Within DFT-HSE06, the ZnY₂BaO₅(011) surface (Pnma, no. 62) (terminated by Zn over O, from the bulk band edges) is found to have an IP of 5.29 eV.